Relaxed structures from a DFT study of Ca on Ga's site at the threading screw (c-type) dislocation in GaN (P63mc)

They can include metastable forms and reference structures, such as a clean host or a free molecule. Learned potentials proposed many of the starting structures, and made any amorphous part.

The defect in the dipole's cell (CaGa335N336, charge +1), relaxed in r2SCAN:
672
Lattice="17.5781 -19.2567 2.5678 20.6375 19.2567 -2.5087 0 0 10.3674" pbc="T T T"
N 15.384 13.285 -1.398
N 16.97 10.524 -1.345
N 23.315 10.562 -1.301
N 24.894 13.335 -1.29
N 20.145 10.542 -1.247
N 18.558 13.296 -1.198
N 21.724 13.321 -1.164
N 20.121 16.08 -0.955
N 23.292 16.096 -0.993
Ga 13.751 8.688 -0.923
Ga 26.511 8.753 -0.872
Ga 15.35 11.437 -0.806
Ga 15.345 5.943 -0.664
Ga 24.915 5.994 -0.666
Ga 16.943 8.693 -0.689
Ga 23.326 8.73 -0.663
Ga 24.919 11.488 -0.727
Ga 20.137 8.71 -0.6
Ga 18.541 11.446 -0.624
Ga 21.731 11.469 -0.598
Ga 16.948 14.186 -0.586
Ga 18.542 5.958 -0.513
Ga 21.732 5.975 -0.512
Ga 20.13 14.209 -0.466
Ga 23.319 14.226 -0.51
Ga 16.954 3.209 -0.332
Ga 20.146 3.221 -0.283
Ga 23.328 3.241 -0.347
Ga 18.525 16.952 -0.251
N 4.247 3.239 -0.25
Ga 21.705 16.966 -0.229
Ga 12.197 0.462 0.017
Ga 15.384 0.467 -0.012
Ga 18.569 0.469 -0.001
Ga 21.746 0.48 0.005
N 7.494 3.227 0.057
N 32.824 3.224 0.114
N 9.262 0.389 0.233
Ga 2.632 2.287 0.234
Ga 23.381 -2.272 0.374
Ga 5.827 2.285 0.353
Ga 34.473 2.258 0.421
N 28.267 -3.178 0.482
Ga 13.824 -2.279 0.481
N 9.053 5.942 0.498
N 31.242 5.977 0.518
Ga 26.577 -2.274 0.618
Ga 31.251 2.25 0.73
N 29.603 3.242 0.705
N 10.619 8.691 0.69
Ga 24.979 -5.03 0.777
N 8.946 -3.139 0.778
N 10.74 3.208 0.804
N 29.661 8.737 0.76
N 7.429 -5.916 0.925
Ga 12.244 -5.013 0.913
Ga 10.632 -2.237 0.938
Ga 9.05 2.382 0.87
Ga 7.394 5.026 0.871
Ga 32.887 5.038 0.904
N 12.223 5.936 0.966
N 28.07 5.974 0.969
N 13.794 8.684 1.033
Ga 26.567 -7.797 1.074
N 31.399 -3.192 1.142
Ga 8.985 7.768 1.146
N 26.485 8.737 1.082
N 15.392 11.422 1.147
Ga 10.652 -7.755 1.155
Ga 28.154 -5.029 1.18
N 24.899 11.499 1.227
N 5.812 -3.159 1.316
N 15.374 5.912 1.293
N 24.913 5.946 1.287
N 16.967 8.675 1.265
N 23.318 8.715 1.291
N 18.562 11.439 1.328
Ga 29.742 -7.805 1.44
Ga 9.062 -4.975 1.368
N 13.801 3.132 1.433
N 26.527 3.15 1.351
Ga 10.583 5.017 1.387
Ga 29.723 5.047 1.368
N 18.556 5.925 1.441
N 21.737 5.938 1.442
N 20.145 8.693 1.353
N 21.729 11.474 1.355
N 16.995 14.174 1.366
N 23.309 14.254 1.444
Ga 7.475 -7.757 1.508
N 34.548 -3.199 1.494
Ga 29.755 -2.269 1.543
Ga 12.164 7.775 1.531
N 20.142 14.23 1.488
N 28.364 0.326 1.611
N 16.975 3.16 1.625
N 23.346 3.174 1.609
Ga 28.115 7.822 1.568
Ga 13.758 10.52 1.64
Ga 31.337 -5.059 1.685
N 7.161 -0.368 1.663
N 20.16 3.173 1.673
Ga 26.522 10.576 1.725
N 18.552 16.989 1.705
N 21.716 17.003 1.725
Ga 5.874 -5.023 1.787
N 4.164 -0.388 1.805
N 32.924 -0.41 1.843
Ga 26.537 5.051 1.829
Ga 15.348 7.772 1.833
Ga 15.375 13.235 1.831
Ga 7.395 -2.248 1.889
N 1.026 -0.408 1.851
N 36.081 -0.414 1.903
N 15.414 0.393 1.944
N 24.98 0.4 1.923
Ga 28.18 2.301 1.864
Ga 13.752 5.021 1.863
Ga 24.933 7.81 1.856
Ga 16.955 10.513 1.886
Ga 23.336 10.559 1.928
Ga 24.928 13.324 1.938
N 29.565 -0.331 2.042
N 12.25 0.287 1.972
N 18.59 0.416 1.954
N 21.776 0.421 1.96
Ga 12.228 2.217 2.049
Ga 18.547 7.782 1.992
Ga 21.742 7.798 2.001
Ga 20.148 10.532 1.985
Ga 18.56 13.256 2.034
Ga 32.941 -2.33 2.121
Ga 16.95 5.036 2.092
Ga 23.34 5.054 2.084
Ga 21.738 13.299 2.066
Ga 4.248 -2.276 2.187
N 2.618 2.353 2.19
Ga 20.146 5.046 2.158
Ga 23.323 16.059 2.235
N 15.394 -16.027 2.321
N 18.608 -16.022 2.256
N 17.016 -2.337 2.275
N 20.207 -2.328 2.255
N 23.406 -2.333 2.331
Ga 8.804 0.344 2.308
Ga 15.38 2.285 2.312
Ga 24.947 2.305 2.275
N 5.804 2.381 2.302
Ga 20.135 16.038 2.274
N 13.836 -2.36 2.433
Ga 18.563 2.297 2.391
Ga 21.752 2.305 2.389
N 34.445 2.353 2.379
N 17.004 -13.287 2.516
N 20.213 -13.286 2.514
N 18.614 -5.07 2.483
N 21.809 -5.069 2.528
N 18.611 -10.548 2.612
N 17.015 -7.808 2.636
N 20.213 -7.809 2.616
N 15.42 -5.077 2.587
N 26.632 -2.376 2.584
Ga 2.602 0.463 2.589
Ga 5.716 0.475 2.584
N 13.803 -13.278 2.696
N 23.425 -13.295 2.69
N 21.816 -10.551 2.684
N 15.411 -10.543 2.7
N 25.002 -5.069 2.731
Ga 17.002 -0.454 2.695
Ga 26.512 -0.483 2.742
Ga 20.175 -0.449 2.694
Ga 23.352 -0.446 2.715
Ga 31.414 0.441 2.704
Ga 34.51 0.442 2.666
Ga 37.662 0.452 2.663
N 31.242 2.343 2.741
Ga 17.017 -16.976 2.808
N 13.815 -7.81 2.806
N 23.411 -7.811 2.751
Ga 13.844 -0.458 2.75
N 8.965 2.27 2.826
N 7.423 5.057 2.824
N 25.015 -10.563 2.912
N 12.205 -10.528 2.935
N 12.232 -5.087 2.865
N 10.678 -2.42 2.898
N 32.853 5.08 2.858
N 26.595 -7.822 3.029
Ga 18.611 -3.202 2.975
Ga 21.79 -3.199 3.007
Ga 4.202 3.211 2.977
Ga 18.612 -14.223 3.067
Ga 21.794 -14.224 3.148
N 10.611 -7.765 3.112
N 28.183 -5.112 3.133
Ga 15.441 -3.207 3.067
Ga 10.716 -0.534 3.105
N 9.031 7.76 3.104
Ga 15.429 -14.229 3.15
Ga 17.022 -11.469 3.249
Ga 20.204 -11.469 3.243
Ga 17.027 -5.957 3.206
Ga 20.204 -5.956 3.18
Ga 24.974 -3.196 3.18
Ga 18.615 -8.713 3.261
Ga 21.794 -8.715 3.322
Ga 23.38 -5.958 3.305
N 9.01 -4.987 3.329
Ga 7.377 3.177 3.27
Ga 32.87 3.195 3.266
N 10.628 4.966 3.348
N 29.652 4.999 3.333
Ga 13.838 -11.452 3.412
Ga 23.383 -11.476 3.401
Ga 15.435 -8.709 3.353
N 29.784 -7.819 3.396
Ga 13.854 -5.966 3.39
Ga 12.301 -3.236 3.366
Ga 24.968 -8.729 3.534
N 7.434 -7.75 3.465
N 29.878 -2.575 3.459
N 12.204 7.745 3.489
N 28.072 7.796 3.521
Ga 12.243 -8.692 3.587
Ga 26.541 -5.986 3.6
N 31.412 -5.116 3.632
N 13.788 10.518 3.596
Ga 10.658 -11.452 3.712
Ga 10.655 -5.924 3.734
N 5.845 -4.977 3.745
Ga 28.156 -3.3 3.698
Ga 8.98 5.918 3.723
Ga 31.297 5.948 3.743
N 26.489 10.568 3.679
N 7.428 -2.168 3.848
N 28.001 2.211 3.816
N 13.797 4.981 3.82
N 26.472 5.023 3.781
N 15.378 7.756 3.789
N 24.902 7.795 3.809
N 16.966 10.527 3.84
N 15.371 13.292 3.785
Ga 9.065 -8.682 3.917
Ga 28.148 -8.731 3.864
Ga 29.709 3.142 3.929
N 18.556 7.773 3.945
Ga 10.572 8.687 3.918
N 20.147 10.539 3.937
N 23.317 10.558 3.882
N 24.896 13.331 3.893
Ga 29.747 -5.996 4.028
Ga 9.079 -3.159 3.982
N 12.242 2.174 3.994
Ga 10.563 3.133 3.996
N 16.969 5.007 4.046
N 23.312 5.032 4.036
N 21.731 7.787 3.953
Ga 29.702 8.73 3.984
N 18.559 13.286 3.988
N 21.725 13.318 4.02
N 33.027 -2.39 4.053
N 4.255 -2.23 4.142
Ga 29.709 -0.805 4.107
N 20.143 5.022 4.111
Ga 7.478 -5.922 4.152
N 24.883 2.272 4.224
Ga 12.154 5.924 4.194
Ga 28.108 5.97 4.164
N 20.122 16.076 4.228
N 23.293 16.093 4.191
N 15.383 2.245 4.266
N 18.56 2.262 4.344
N 21.731 2.272 4.341
Ga 13.75 8.688 4.261
Ga 26.518 8.736 4.306
Ga 31.384 -3.327 4.386
Ga 15.343 11.441 4.376
Ga 5.896 -3.171 4.541
N 2.648 0.504 4.54
N 5.849 0.537 4.516
Ga 15.344 5.943 4.52
Ga 24.923 5.983 4.513
Ga 16.941 8.695 4.495
Ga 23.329 8.726 4.52
Ga 24.923 11.482 4.455
N 16.974 -0.491 4.649
N 20.151 -0.485 4.647
N 31.337 0.068 4.562
N 34.526 0.503 4.604
N 37.683 0.496 4.616
Ga 26.517 3.238 4.566
Ga 20.137 8.708 4.584
Ga 18.542 11.441 4.562
Ga 21.732 11.467 4.585
Ga 16.947 14.169 4.609
Ga 34.563 -3.299 4.735
N 13.775 -0.508 4.706
N 23.3 -0.487 4.664
N 26.373 -0.501 4.681
Ga 13.742 3.196 4.655
Ga 18.54 5.959 4.67
Ga 21.732 5.974 4.67
Ga 20.129 14.206 4.718
Ga 23.32 14.224 4.673
N 17.002 -16.913 4.767
Ga 23.323 3.241 4.833
N 18.595 -3.227 4.929
Ga 7.506 -0.401 4.901
Ga 27.991 0.47 4.896
N 4.249 3.241 4.934
Ga 16.951 3.21 4.851
Ga 20.141 3.223 4.9
Ga 18.518 16.95 4.923
N 18.607 -14.174 5.021
N 15.39 -3.23 5.023
N 21.793 -3.229 4.963
Ga 33.027 -0.65 4.991
Ga 4.26 -0.447 5.039
Ga 21.704 16.965 4.954
N 15.412 -14.179 5.105
N 21.802 -14.168 5.101
N 20.208 -5.967 5.134
N 24.99 -3.235 5.137
Ga 1.063 -0.46 5.081
Ga 36.102 -0.472 5.147
N 10.463 -0.405 5.086
N 17.008 -11.439 5.203
N 20.209 -11.439 5.196
N 18.609 -8.703 5.213
N 17.004 -5.963 5.16
Ga 12.195 0.462 5.201
Ga 15.38 0.467 5.172
Ga 18.56 0.47 5.182
Ga 21.723 0.48 5.187
Ga 24.854 0.51 5.158
N 7.496 3.229 5.241
N 15.406 -8.696 5.305
N 21.812 -8.709 5.275
N 13.795 -5.958 5.346
N 23.41 -5.974 5.261
N 12.165 -3.203 5.329
N 32.846 3.331 5.251
N 23.41 -11.454 5.355
N 13.808 -11.431 5.364
N 9.262 0.389 5.416
Ga 2.634 2.288 5.417
Ga 18.603 -16.05 5.484
N 12.199 -8.696 5.543
N 25.01 -8.729 5.491
Ga 17.002 -2.283 5.505
Ga 20.185 -2.281 5.483
Ga 5.828 2.286 5.537
Ga 15.422 -16.059 5.558
N 26.601 -5.98 5.56
Ga 23.361 -2.273 5.556
Ga 34.455 2.257 5.603
Ga 17.022 -13.298 5.745
Ga 20.199 -13.297 5.743
N 10.609 -11.464 5.674
N 10.589 -5.929 5.693
Ga 18.608 -5.034 5.713
N 28.189 -3.224 5.657
Ga 13.822 -2.28 5.665
N 9.054 5.946 5.683
N 31.236 5.975 5.72
Ga 18.612 -10.543 5.843
N 28.194 -8.738 5.821
Ga 20.204 -7.79 5.847
Ga 15.425 -5.033 5.817
Ga 21.79 -5.037 5.758
Ga 26.525 -2.272 5.79
Ga 13.851 -13.287 5.895
Ga 23.378 -13.307 5.917
Ga 15.434 -10.534 5.926
Ga 21.794 -10.548 5.914
N 9.021 -8.695 5.873
Ga 17.022 -7.785 5.866
N 29.501 3.309 5.889
N 10.621 8.7 5.874
N 29.653 8.744 5.942
Ga 13.835 -7.782 6.036
Ga 23.386 -7.798 5.981
N 29.779 -5.969 5.986
Ga 24.965 -5.039 5.962
N 8.945 -3.142 5.961
N 10.74 3.21 5.987
Ga 24.977 -10.565 6.142
N 7.429 -5.921 6.108
Ga 12.242 -5.016 6.097
Ga 10.631 -2.239 6.122
Ga 9.051 2.383 6.054
Ga 7.396 5.028 6.055
Ga 32.982 5.181 6.103
N 27.994 6.034 6.122
Ga 12.244 -10.534 6.159
N 12.222 5.94 6.15
N 13.792 8.692 6.216
Ga 10.65 -7.76 6.337
Ga 26.56 -7.806 6.26
N 31.317 -3.158 6.329
Ga 31.31 3.15 6.291
Ga 8.988 7.773 6.33
N 26.464 8.76 6.261
N 15.388 11.439 6.329
Ga 28.128 -5.047 6.368
N 16.963 8.683 6.448
N 24.89 11.508 6.41
N 5.812 -3.161 6.499
N 26.47 3.197 6.53
N 15.372 5.916 6.476
N 24.885 5.967 6.469
N 20.137 8.703 6.537
N 23.307 8.726 6.473
N 18.552 11.457 6.514
N 21.722 11.481 6.538
Ga 29.737 -7.808 6.623
Ga 9.061 -4.977 6.551
N 13.8 3.134 6.616
Ga 10.584 5.019 6.571
Ga 29.609 5.182 6.569
N 18.55 5.93 6.625
N 21.723 5.949 6.624
N 16.972 14.218 6.562
N 23.303 14.258 6.627
Ga 7.476 -7.762 6.691
N 34.541 -3.236 6.69
Ga 29.61 -2.296 6.727
Ga 12.164 7.78 6.715
N 20.134 14.236 6.671
N 7.162 -0.369 6.846
Ca 31.14 0.536 6.818
N 16.97 3.163 6.808
N 23.319 3.191 6.79
Ga 28.088 7.863 6.755
Ga 13.757 10.529 6.824
Ga 31.318 -5.046 6.854
N 33.075 -0.515 6.921
N 28.009 0.385 6.891
N 20.148 3.179 6.856
Ga 26.512 10.592 6.909
N 18.543 16.997 6.879
N 21.708 17.005 6.909
Ga 5.874 -5.026 6.971
N 1.035 -0.409 7.035
N 4.167 -0.389 6.989
Ga 28.082 2.334 7.048
Ga 13.751 5.023 7.046
Ga 26.497 5.079 7.016
Ga 15.346 7.777 7.017
Ga 24.919 7.825 7.04
Ga 15.367 13.252 7.017
Ga 7.395 -2.249 7.073
N 36.105 -0.412 7.1
N 15.41 0.394 7.127
N 18.579 0.418 7.138
N 21.747 0.427 7.144
N 24.895 0.429 7.117
Ga 16.95 10.522 7.069
Ga 23.329 10.567 7.112
Ga 24.923 13.33 7.122
N 12.248 0.289 7.156
Ga 12.227 2.218 7.233
Ga 18.542 7.787 7.176
Ga 21.733 7.806 7.184
Ga 20.139 10.543 7.168
Ga 18.544 13.281 7.218
Ga 21.73 13.305 7.249
Ga 32.937 -2.329 7.317
N 29.11 -0.401 7.346
Ga 16.947 5.038 7.275
Ga 20.138 5.051 7.342
Ga 23.323 5.067 7.268
N 18.609 -16.02 7.44
Ga 4.248 -2.277 7.371
N 20.202 -2.327 7.439
N 2.62 2.353 7.373
Ga 23.317 16.063 7.418
N 15.388 -16.023 7.516
N 17.014 -2.336 7.459
N 23.396 -2.326 7.515
Ga 8.804 0.345 7.492
Ga 15.377 2.287 7.496
Ga 24.911 2.325 7.457
N 5.806 2.381 7.486
Ga 20.123 16.044 7.456
N 13.835 -2.36 7.617
Ga 18.557 2.299 7.574
Ga 21.738 2.31 7.571
N 34.427 2.335 7.56
N 17.015 -13.282 7.7
N 20.218 -13.283 7.698
N 18.615 -5.068 7.667
N 21.81 -5.067 7.713
N 18.616 -10.545 7.796
N 17.02 -7.802 7.818
N 20.216 -7.807 7.8
N 15.42 -5.076 7.77
N 26.607 -2.332 7.768
Ga 34.474 0.402 7.846
Ga 2.606 0.462 7.773
Ga 5.718 0.475 7.768
Ga 37.669 0.451 7.85
N 23.428 -13.291 7.874
N 13.853 -13.221 7.853
N 15.426 -10.524 7.88
N 21.819 -10.548 7.868
N 23.415 -7.805 7.936
N 25.005 -5.057 7.917
Ga 13.841 -0.457 7.934
Ga 16.997 -0.453 7.88
Ga 20.162 -0.447 7.879
Ga 23.319 -0.438 7.898
Ga 26.449 -0.434 7.89
Ga 17.018 -16.976 7.993
N 13.816 -7.807 7.989
N 12.232 -5.086 8.049
N 8.966 2.271 8.01
N 31.209 2.583 8.042
N 7.424 5.059 8.008
N 25.02 -10.553 8.097
N 12.207 -10.524 8.118
N 10.677 -2.419 8.082
N 32.884 5.109 8.053
N 26.606 -7.796 8.216
Ga 18.609 -3.201 8.158
Ga 21.788 -3.198 8.19
Ga 4.203 3.212 8.16
Ga 15.446 -14.221 8.333
Ga 18.618 -14.221 8.252
Ga 21.798 -14.222 8.333
N 10.61 -7.762 8.294
N 28.206 -5.034 8.329
Ga 15.44 -3.206 8.25
Ga 10.715 -0.533 8.289
N 9.033 7.762 8.287
Ga 17.028 -11.464 8.433
Ga 20.207 -11.467 8.427
Ga 18.618 -8.71 8.444
Ga 17.029 -5.953 8.39
Ga 20.205 -5.955 8.364
Ga 24.977 -3.182 8.36
Ga 15.442 -8.697 8.536
Ga 21.798 -8.712 8.506
Ga 23.385 -5.952 8.49
N 9.009 -4.985 8.512
Ga 12.3 -3.234 8.55
Ga 7.378 3.178 8.454
Ga 32.922 3.213 8.548
N 10.629 4.967 8.532
N 29.609 5.118 8.509
Ga 23.388 -11.471 8.585
Ga 13.861 -11.411 8.599
N 29.784 -7.799 8.58
N 7.431 -7.745 8.649
Ga 13.854 -5.964 8.574
Ga 24.977 -8.716 8.718
N 29.945 -2.402 8.711
N 12.206 7.746 8.673
N 28.059 7.83 8.709
Ga 12.242 -8.684 8.77
Ga 26.56 -5.95 8.784
N 31.409 -5.077 8.806
N 13.793 10.519 8.779
Ga 10.654 -11.425 8.902
Ga 10.654 -5.921 8.918
N 5.841 -4.975 8.929
Ga 28.191 -3.205 8.901
Ga 8.981 5.919 8.907
Ga 31.305 5.98 8.929
N 26.484 10.581 8.864
Ga 28.152 -8.72 9.048
N 7.426 -2.168 9.032
N 28.024 2.293 8.992
N 13.798 4.981 9.004
N 26.471 5.05 8.972
N 15.379 7.756 8.972
N 24.898 7.805 8.994
Ga 9.063 -8.673 9.101
Ga 29.934 -0.567 9.147
Ga 29.696 3.289 9.121
N 18.557 7.772 9.129
N 21.73 7.788 9.137
Ga 10.574 8.689 9.102
Ga 29.752 -5.973 9.212
Ga 9.077 -3.158 9.166
N 12.243 2.175 9.178
Ga 10.565 3.133 9.18
N 16.97 5.007 9.229
N 23.312 5.034 9.221
Ga 29.703 8.742 9.172
Ga 7.476 -5.918 9.336
N 4.251 -2.23 9.326
N 32.975 -2.249 9.279
N 20.145 5.021 9.295
N 15.386 2.245 9.45
N 24.898 2.283 9.411
Ga 12.155 5.924 9.378
Ga 28.094 6.019 9.385
N 18.564 2.262 9.529
N 21.739 2.271 9.525
Ga 31.407 -3.305 9.58
Ga 5.893 -3.169 9.725
N 2.639 0.503 9.726
N 5.846 0.536 9.7
N 16.981 -0.49 9.834
N 20.168 -0.483 9.834
N 34.456 0.491 9.815
N 37.66 0.495 9.805
Ga 13.743 3.196 9.839
Ga 26.508 3.274 9.764
N 17.006 -16.914 9.949
Ga 34.524 -3.227 9.912
N 13.777 -0.507 9.89
N 23.341 -0.481 9.854
N 26.498 -0.449 9.855
N 31.187 0.507 9.992
N 18.601 -3.225 10.113
N 21.808 -3.224 10.147
Ga 7.503 -0.401 10.085
Ga 27.996 0.652 10.061
N 18.609 -14.173 10.205
N 15.393 -3.228 10.206
Ga 32.837 -0.469 10.238
Ga 4.254 -0.447 10.223
N 15.41 -14.18 10.287
N 21.804 -14.166 10.285
N 17.008 -5.961 10.344
N 20.213 -5.964 10.318
N 25.027 -3.213 10.323
Ga 1.049 -0.46 10.263
Ga 36.065 -0.475 10.313
N 10.463 -0.404 10.27
Ga 24.903 0.512 10.333
N 17.01 -11.439 10.386
N 20.211 -11.438 10.38
N 18.612 -8.701 10.397
N 23.421 -5.965 10.446
N 23.413 -11.451 10.539
N 15.41 -8.691 10.49
N 21.816 -8.705 10.459
N 13.797 -5.954 10.529
N 12.166 -3.2 10.513
N 13.817 -11.42 10.552
Ga 15.416 -16.068 10.728
Ga 18.604 -16.05 10.668
N 12.202 -8.687 10.725
N 25.017 -8.721 10.673
N 26.622 -5.962 10.741
Ga 17.007 -2.282 10.688
Ga 20.194 -2.28 10.667
Ga 17.023 -13.3 10.929
Ga 20.2 -13.296 10.928
N 10.614 -11.437 10.853
N 10.591 -5.925 10.877
Ga 18.612 -5.032 10.898
Ga 21.796 -5.034 10.942
Ga 18.614 -10.542 11.026
N 28.199 -8.734 11.005
Ga 20.207 -7.788 11.031
Ga 15.428 -5.031 11.001
Ga 13.87 -13.269 11.113
Ga 23.379 -13.305 11.101
Ga 15.441 -10.528 11.116
Ga 21.796 -10.546 11.097
N 9.021 -8.685 11.056
Ga 17.026 -7.782 11.051
Ga 13.838 -7.777 11.22
Ga 23.391 -7.793 11.165
N 29.798 -5.965 11.168
Ga 24.98 -10.561 11.324
Ga 12.25 -10.522 11.347
